Within PBEsol, CdCsLiTe₂ in I4̄m2 (remark: without LO-TO splitting) is found to have a highest optical phonon frequency at Γ of 273 cm-1.
Within PBEsol, Al₃Ir₂NiTi₃ in P6̄2m ((0001) plane strained biaxially by +4.5%) is found to have a lowest zone-center optical phonon frequency (negative if imaginary) of 79.90 cm-1.
Sc2NiAs in Amm2 (-3% biaxial strain in the (001) plane) was studied in PET-OMat-S (machine-learned potential), where its E_strain equals 21.28 meV/atom and its average in-plane stress (σ_xx + σ_yy)/2 (tensile > 0) equals -6.533 GPa.
Within PET-OMAD-S+D3(BJ) (machine-learned potential), Na2InGaH4 in Amm2 (remark: without LO-TO splitting) is found to have a highest optical phonon frequency at Γ of 1649 cm-1.
Within OFR2, ordered Mg₀.₂₅Cd₀.₇₅Te in C2/m is found to have a mean atomic volume of 26.9 Å³/atom.
Within MACE-MPA-0 (machine-learned potential), ordered Ba₀.₅Sr₀.₅CuAs in P3̄m1 is found to have an elastic stiffness constant C44 of 32.37 GPa, an isotropic Poisson ratio (VRH) of 0.215, a longitudinal acoustic velocity (polycrystalline average) of 4.117 km/s, a S-wave velocity of the polycrystalline material of 2.482 km/s and a θ_D from the mean sound velocity of 282.4 K.
FeB-type zirconium monogermanide was studied in r2SCAN, where its lowest zone-center optical phonon frequency (negative if imaginary) equals 102.7 cm-1.
Within LDA, InGa2N2As in Imm2 (+0.75% biaxial strain in the (001) plane) is found to have an average DOS within approximately ±0.2 eV of the Fermi level of 0.149 states/eV per atom, an E_strain of 0.794 meV/atom and an average in-plane stress (σ_xx + σ_yy)/2 (tensile > 0) of 1.034 GPa.